Calculated properties

DFT (r2SCAN) gives NiAgZn2 in R-3m a nearest neighbours (Ni–Zn) of 2.47 Å and a nearest neighbours (Ag–Ag) of 2.76 Å.
DFT (r2SCAN) predicts that KY(CO₃)₂ in C2/c has a nearest neighbours (C–O) of 1.26 Å, a nearest neighbours (Y–O) of 2.27 Å and a nearest neighbours (K–O) of 2.78 Å.
r2SCAN+U gives BaCaFeF₇ in P2/c a nearest neighbours (Fe–F) of 1.87 Å, a nearest neighbours (Ca–F) of 2.24 Å and a nearest neighbours (Ba–F) of 2.59 Å.
r2SCAN+rVV10 predicts that NaSeO₂ in P2/c has a nearest neighbours (Se–O) of 1.68 Å and a nearest neighbours (Na–O) of 2.32 Å.